crystal & space group & case & functional & remark & result \\
\hline
Ir & Fm-3m & interstitial Cl at the 1/2⟨110⟩ edge dislocation, Burgers vector 1/2⟨110⟩, line along ⟨112⟩, glide plane (111), one defect per 9.4 Å of line & PBEsol & the same calculation in r2SCAN missed its lab check in other metals & dislocation binding energy E$_{b}$ (E$_{b}$ > 0 means attraction) 6.21 eV \\
gas-phase dissociative ionization e⁻ + IrMe3 → IrMe2 + CH3⁺ + 2 e⁻ & - & - & PBE0-D3(BJ)//ωB97X-D3(BJ) & not checked against measurements & E$_{th}$ (thermochemical, 0 K) 12.65 eV \\
random substitutional Ag$_{0.917}$Al$_{0.083}$ alloy with the fcc structure & - & - & r²SCAN & - & cell parameter a 4.089 Å; average bond length between silver atoms 2.898 Å; average Ag-Al bond length 2.858 Å; average bond length between aluminum atoms 2.915 Å \\
single gas-phase pair of neutral Ir and Bi atoms & - & lowest electronic state found, spin-unrestricted & scalar-relativistic r2SCAN & - & mean-square total spin ⟨S²⟩ at a distance of 1.6 Å 0.00; mean-square total spin ⟨S²⟩ at a distance of 1.8 Å 0.00; mean-square total spin ⟨S²⟩ at a distance of 2 Å 0.00; mean-square total spin ⟨S²⟩ at a distance of 2.2 Å 0.00; mean-square total spin ⟨S²⟩ at a distance of 2.4 Å 2.14 \\
a-SiO$_{2}$ in the dried state (surface concentration of free OH: 1.4/nm²) with Si sites that are strained and exposed & - & tricarbonyl(trimethylenemethane)ruthenium adsorbed on a full inhibitor layer of aniline (bound by aniline → C6H6N* + H*; 1.4 per nm²), 1.45 nm² cell, gas at 10 Pa & transition-state theory on r2SCAN+rVV10 & not checked against measurements; one patch of a glass that a learned potential made; the slab has a lower form; with estimated vibrations & log10 of the fractional coverage of physisorbed or chemisorbed intact molecules in equilibrium with the gas at 250 °C, not counting reactions -8.0 \\
SiH$_{2}$Cl$_{2}$ on tetragonal WSi$_{2}$(112) with Si termination & - & - & RPBE//rev-vdW-DF2 & the same calculation in rev-vdW-DF2 missed its lab check & E$_{ad}$ (negative = bound) 0.18 eV; reaction energy to form it from the gases HCl, SiH$_{4}$ and H$_{2}$ -1.25 eV \\
an isolated pair of neutral Kr and Rb atoms & - & lowest electronic state found, the interaction energy over the bare nuclei's repulsion & scalar-relativistic r2SCAN & not checked against measurements & screening function at an interatomic distance of 0.3 Å 0.133; screening function at an interatomic distance of 0.35 Å 0.105; screening function at an interatomic distance of 0.4 Å 0.0831; screening function at an interatomic distance of 0.45 Å 0.0673; screening function at an interatomic distance of 0.5 Å 0.0559; screening function at an interatomic distance of 0.6 Å 0.0364 \\
6-atom aluminum cluster on the (111) surface of copper & - & unreacted with the surface & RPBE & the same calculation in r2SCAN+rVV10 missed its lab check; a larger cell may hold a lower, longer shape & energy of the heaped or upright form less the flat-lying form 0.91 eV \\